## Sr3Al2O6 (I4/mmm)
LDA results
calculated band gap: 2.12 eV
lab value: Sr3Al2O6 (Pa-3): band gap = 6.3 eV

## orthorhombic Pb5Se3Te2 (Immm), pressure: 4 GPa
r²SCAN results
calculated band gap: 0.40 eV

## monoclinic C2H6Zn (P21/c)
DSH results
calculated band gap: 7.18 eV

## HfSiO4 (I41/amd), +2% biaxial strain in the (110) plane, other dimensions held
HSE results
calculated band gap: 6.98 eV
lab value: unstrained HfSiO4 (amorphous): band gap = 6.0 eV

## NbO-type tungsten mononitride, under biaxial strain of -2% in the (001) plane
OFR2 results
calculated band gap: 0.00 eV

## monoclinic Cd2Si2PSb3 (C2)
SG4 results
calculated band gap: 0.43 eV

## SrCaYAgSe4 (P2/m), +1.6% biaxial strain in the (001) plane, other dimensions held
GGA-PBEsol results
calculated band gap: 0.77 eV

## RbNaMgO2 (C2/c), +1.5% biaxial strain in the (001) plane
HSE results
calculated band gap: 4.11 eV

## tetragonal Zr4CN2 (I-4m2), same cell size and shape as Nb4CN2
HSEsol results
calculated band gap: 0.00 eV

## hexagonal Mg2RuGa (P63/mmc)
vdW-DF-cx results
calculated band gap: 0.00 eV

## LaCuAs2 (R-3m), on the lattice of LaIrAs2
HSE results
calculated band gap: 0.00 eV

## tetragonal RbMgSb (P4/nmm)
revTPSS results
calculated band gap: 1.23 eV